DFT results

Task: estimate the HSE result for Te on Se's site in MgZn3Se4 (P-43m) (an ordered alloy) (remark: a further charge may be stable).
Answer: sole stable charge state 0.00 e

Q: What does DD-RSH-CAM give for the O_Se defect in B1 lead selenide (remark: this method missed its lab check)?
A: The sole stable charge state is 0.00 e.

Task: estimate the r²SCAN+rVV10 with HSE06 band edges result for a substitutional Ir impurity at the Bi site in rhombohedral Bi$_2$Te$_3$ (remark: this method missed its lab check).
Answer: sole stable charge state 0.00 e

Task: estimate the r²SCAN with HSE06 band edges result for the Ge_Ti defect in rutile (titanium dioxide) (remark: a further charge may be stable).
Answer: sole stable charge state 0.00 e

Task: estimate the DD-RSH-CAM result for the Y_Bi defect in rhombohedral bismuth selenide (remark: this method missed its lab check).
Answer: sole stable charge state 0.00 e

Task: estimate the r²SCAN with HSE06 band edges result for the Ga_In defect in ordered In0.25Al0.75P (P-43m) (an ordered alloy).
Answer: sole stable charge state 0.00 e

Task: estimate the HSE result for the Ir_Sb defect in BiSbTe3 (P2/m) (an ordered alloy) (remark: this method missed its lab check).
Answer: sole stable charge state 0.00 e

Task: estimate the DD-RSH-CAM result for the Li_i defect in cristobalite-like germanium diselenide (I-42d) (remark: the carriers may be the host's own; a lower state may be missing; a further charge may be stable; this method missed its lab check).
Answer: sole stable charge state 1 e